DFT results

crystal & system & functional & remark & result \\
\hline
α-cristobalite SiO2(101) with 4.9 single silanols per nm² & surface Si atom (bonded to 3 O, and to O of the adsorbate; 1.4 Å below the adsorbate-free surface's top heavy atom) beside reacted atomic O (turned into HO2 (with OH from the slab, on Si)), coverage 0.61 per nm² & PBEsol ΔSCF on r2SCAN+rVV10 geometries & its lab check passed, but had no case like this; other products may be lower & core-level Si 2p3/2 binding energy (from the vacuum level of the adsorbate-free surface, calibrated to one measured line) 108.42 eV; core-level Si 2p3/2 binding-energy shift (relative to the substrate's own line) 0.02 eV \\
H–Si(111) (one Si–H bond per top-layer atom) & surface Si atom (bonded to 2 Si, and to 2 O and Ru of the adsorbate; 0.1 Å above the adsorbate-free surface's top heavy atom; one of 2 alike) beside reacted RuO4 (split into Ru (on Si), 2 × OH (with H from the slab, on Si) and 2 × O (on Si)), surface coverage 0.87 nm⁻² & HSE06 ΔSCF on r2SCAN+rVV10 geometries & its lab check passed, but had no case like this; other products may be lower & core-level Si 2p3/2 binding energy (from the vacuum level of the adsorbate-free surface, calibrated to one measured line) 105.23 eV; core-level Si 2p3/2 binding-energy shift (relative to the substrate's own line) 1.17 eV \\
clean CoSi2(111) surface with Si–Co–Si trilayer termination & surface Si atom (bonded to 3 Co, and to O of the adsorbate; 0.1 Å above the adsorbate-free surface's top heavy atom) beside intact adsorbed SiMe3(OMe), surface coverage 0.91 nm⁻² & RPBE ΔSCF on r2SCAN+rVV10 geometries & its lab check passed, but had no case like this & core-level Si 2p3/2 binding energy (from the Fermi level, calibrated to one measured line) 99.60 eV; core-level Si 2p3/2 binding-energy shift (relative to the substrate's own line) 0.10 eV \\
bare (010) surface of NiSi (space group Pnma, b < a and b < c) & surface Si atom (bonded to 4 Ni and Si, and to Mo of the adsorbate; 0.2 Å above the adsorbate-free surface's top heavy atom) beside reacted MoOCl4 (split into Cl3MoO (on Ni and Si) and Cl (on Si)), surface coverage 0.89 nm⁻² & r2SCAN ΔSCF on r2SCAN+rVV10 geometries & its lab check passed, but had no case like this; the thin slab distorts; the surface is metastable, as it has a lower form; other products may be lower & core-level Si 2p3/2 binding energy (from the Fermi level, calibrated to one measured line) 98.73 eV; core-level Si 2p3/2 binding-energy shift (relative to the substrate's own line) -0.84 eV; initial-state part of the Si 2p3/2 shift (relative to the substrate's own line) -0.80 eV; final-state (screening) part of the Si 2p3/2 shift (relative to the substrate's own line) -0.04 eV \\
H-terminated Si0.5Ge0.5(100)-(2×1) (one H per dimer atom) & surface Si atom (bonded to H and 2 Ge, and to Cl of the adsorbate; 0.8 Å above the adsorbate-free surface's top heavy atom) beside reacted ClF3 (split into Cl (on Si) and 3 × F (on Si)), surface coverage 0.82 nm⁻² & PBEsol ΔSCF on r2SCAN+rVV10 geometries & one random arrangement of the alloy; other products may be lower & core-level Si 2p3/2 binding energy (from the vacuum level of the adsorbate-free surface, calibrated to one measured line) 105.00 eV; core-level Si 2p3/2 binding-energy shift (relative to the substrate's own line) 0.92 eV \\
bare (0001)-oriented β-Si3N4 surface & surface Si atom (bonded to 3 N, and to O of the adsorbate; 1.6 Å below the adsorbate-free surface's top heavy atom) beside adsorbed atomic O, surface coverage 0.67 nm⁻² & HSE06 ΔSCF on r2SCAN+rVV10 geometries & its lab check passed, but had no case like this; the surface is metastable, as it has a lower form; a bond of the surface opens & core-level Si 2p3/2 binding energy (from the vacuum level of the adsorbate-free surface, calibrated to one measured line) 107.51 eV; core-level Si 2p3/2 binding-energy shift (relative to the substrate's own line) 0.69 eV \\
clean C54-TiSi2(001) & surface Si atom (bonded to 2 Si and 4 Ti, and to S of the adsorbate; 0.1 Å above the adsorbate-free surface's top heavy atom) beside reacted H2S (split into SH (on Si and Ti) and H (on Si and Ti)), surface coverage 0.64 nm⁻² & RPBE ΔSCF on r2SCAN+rVV10 geometries & its lab check passed, but had no case like this; the thin slab distorts; the surface is metastable, as it has a lower form; other products may be lower & core-level Si 2p3/2 binding energy (from the Fermi level, calibrated to one measured line) 99.70 eV; core-level Si 2p3/2 binding-energy shift (relative to the substrate's own line) 0.62 eV \\
clean Mo(110) & Si atom (bonded to 3 H, and to 3 Mo of the surface) of intact adsorbed Si2H6, surface coverage 0.89 nm⁻² & r2SCAN ΔSCF on r2SCAN+rVV10 geometries & its lab check passed, but had no case like this; partly dissociated, with a bond stretched by over 18%; at best metastable, as a reacted form is lower & core-level Si 2p3/2 binding energy (from the Fermi level, calibrated to one measured line) 99.86 eV \\
bare RuAl(110) surface & Si atom (in Cl2Si; bonded to 2 Cl, and to Ru of the surface) of reacted SiCl4 (split into Cl2Si (on Ru) and 2 × Cl (on Al and Ru)), surface coverage 1.00 nm⁻² & RPBE ΔSCF on r2SCAN+rVV10 geometries & its lab check passed, but had no case like this; other products may be lower & core-level Si 2p3/2 binding energy (from the Fermi level, calibrated to one measured line) 100.67 eV \\
Ru(0001), with a quarter layer of O in hcp hollows (2×2) & Si atom (in SiH; bonded to H, and to O and 2 Ru of the surface) of reacted SiH3 (split into SiH2 (on O and Ru) and H (on Ru)), coverage 0.99 per nm² & r2SCAN ΔSCF on r2SCAN+rVV10 geometries & its lab check passed, but had no case like this; other products may be lower & core-level Si 2p3/2 binding energy (from the Fermi level, calibrated to one measured line) 99.73 eV \\
bare NiAl(110) surface & Si atom (in SiH3; bonded to 3 H, and to 2 Ni of the surface) of reacted SiH3Cl (split into SiH3 (on Ni) and Cl (on Al and Ni)), surface coverage 1.08 nm⁻² & PBEsol ΔSCF on r2SCAN+rVV10 geometries & its lab check passed, but had no case like this; other products may be lower & core-level Si 2p3/2 binding energy (from the Fermi level, calibrated to one measured line) 99.74 eV \\